First-principles data

PdAg2Sn4 (space group C2/m)
functional: OFR2
average DOS within approximately ±0.2 eV of the Fermi level: 0.360 states/eV per atom

niobium disulfide (NbS2) (space group #194), initial structure: P63/mmc
functional: rVV10
average DOS within approximately ±0.4 eV of the Fermi level: 0.615 states/eV per atom
VRH shear modulus G: 31.83 GPa
modulus of elasticity (Hill average): 79.12 GPa
C11: 162.5 GPa
C12: 48.39 GPa
C13: 13.84 GPa

Mg2AuInS4 (space group #121), +3% (001) biaxial strain, out-of-plane dimension fixed
functional: r2SCAN meta-GGA
E(ε) − E(0): 16.56 meV atom⁻¹
direction-averaged in-plane stress σip (positive for tension): 3.625 GPa

LiSmS2 (space group #123)
functional: v2-sregTM
magnetization M: 1.25 μB per atom

C20H14F4O4 (space group P-1), at 1 GPa
functional: HSE06+D3(BJ)
minimum optical phonon frequency ω_min at the Γ point (imaginary modes negative): 36.53 cm⁻¹

B5Al3PSb7 (space group #25), -2.4% uniaxial strain parallel to [100]
functional: DFT (PBEsol)
cell volume per atom: 20.6 Å3/atom

Ca2WTiO6 (space group #12)
functional: DFT (PBEsol)
θD from the mean sound velocity: 546.7 K

Ca4Ti3O10 (space group #139)
functional: r2SCAN meta-GGA
electron band mass: 0.64 m_0